Computed values

DFT (r2SCAN) run on VNi4Pt3 [I4/mmm] finished: resistivity–mean free path product along the worst axis = 14.5 ×10⁻¹⁶ Ω m², degree of transport spin polarisation = -3 %
r²SCAN+U run on KPb2CeBr8 [P2/m] finished: saturation magnetisation μ_0M_s = 0.025 T